{"compound": "Ni5Si", "space_group": "Cmmm", "system": "spins ferromagnetic", "method": "GGA-PBEsol", "magnetization M [μB/atom]": 0.1}
{"compound": "BaVNiP2", "space_group": "I-4m2, no. 119", "system": "(001)-plane biaxial strain: -1%", "method": "OFR2", "magnetization M [μB/atom]": 0.2}
{"compound": "Co4PdCu", "space_group": "P-6, no. 174", "method": "TM", "magnetization M [μB/atom]": 1.2}
{"compound": "Co2Ir3Al4", "space_group": "Pmmm, no. 47", "system": "120° spin-spiral state", "method": "GGA-PBEsol", "magnetization M [μB/atom]": 0.0}
{"compound": "MgMnSn2O6", "space_group": "R3, no. 146", "method": "HSE", "magnetization M [μB/atom]": 0.5}
{"compound": "Co3PdNi4", "space_group": "C2/m, no. 12", "system": "(100)-plane biaxial strain: +1%", "method": "r²SCAN", "magnetization M [μB/atom]": 1.1}
{"compound": "Cs5CoSeO2", "space_group": "P4/mmm, no. 123", "method": "r²SCAN", "magnetization M [μB/atom]": 0.2}
{"compound": "FeCo8", "space_group": "I4/mmm, no. 139", "system": "uniaxial strain ε = +1% along [100]", "method": "GGA-PBEsol", "magnetization M [μB/atom]": 1.7}
{"compound": "CrCo2PdN", "space_group": "P4/mmm, no. 123", "system": "uniaxial strain ε = +2.4% along [001]", "method": "GGA-PBEsol", "magnetization M [μB/atom]": 0.9}
{"compound": "MnRhZn6", "space_group": "Fm-3m, no. 225", "method": "GGA-PBEsol", "magnetization M [μB/atom]": 0.3}
{"compound": "WV2S2Se4", "space_group": "P3m1, no. 156", "system": "[11-20], [1-100] shear strain component = +4.5%", "method": "r2SCAN+D3(BJ)", "magnetization M [μB/atom]": 0.2}
{"compound": "CrGeO3", "space_group": "Pmma, no. 51", "system": "FM", "method": "LDA", "magnetization M [μB/atom]": 0.8}
{"compound": "CeSeF", "space_group": "P63/mmc, no. 194", "system": "lattice parameters set to CeSF values", "method": "GGA-PBEsol", "magnetization M [μB/atom]": 0.3}
{"compound": "Zn2VSe4", "space_group": "I-4, no. 82", "system": "(001)-plane biaxial strain: -1.2%", "method": "r²SCAN", "magnetization M [μB/atom]": 0.1}
{"compound": "Mn8CoNi3Al4", "space_group": "P-43m", "method": "r²SCAN", "remark": "doubtful: the cells may be in different spin or electronic states, so their differences needn't come from the stated change", "magnetization M [μB/atom]": 1.8}
{"compound": "Fe6PtPd", "space_group": "C2/m, no. 12", "system": "ordered P4/mmm structure", "method": "HSE", "magnetization M [μB/atom]": 2.4}
{"compound": "Mn2NiIn3", "space_group": "P4/mmm, no. 123", "method": "GGA-PBEsol", "magnetization M [μB/atom]": 1.0}
{"compound": "CsNiO2", "space_group": "Cmcm", "system": "spins ferromagnetic", "method": "SCAN0", "magnetization M [μB/atom]": 0.2}
{"compound": "CrNi6Sb", "space_group": "P4/mmm, no. 123", "system": "uniaxial strain ε = +1.6% along [110]", "method": "r²SCAN", "magnetization M [μB/atom]": 0.4}
{"compound": "Ti2VSSe5", "space_group": "P3m1, no. 156", "system": "lattice parameters set to Hf2VSSe5 values", "method": "MS2", "magnetization M [μB/atom]": 0.1}
{"compound": "Ni3As2O8", "space_group": "P-1", "method": "GGA-PBEsol", "remark": "doubtful: two programs disagree under PBEsol", "magnetization M [μB/atom]": 0.3}
{"compound": "CuFe2Se4", "space_group": "C2/m, no. 12", "method": "r²SCAN", "magnetization M [μB/atom]": 0.8}
{"compound": "MnRh2S4", "space_group": "Fd-3m, no. 227", "method": "AM05", "magnetization M [μB/atom]": 0.0}
{"compound": "Rb2NaFeBr6", "space_group": "Fm-3m, no. 225", "method": "HSE", "remark": "not the ground state", "magnetization M [μB/atom]": 0.5}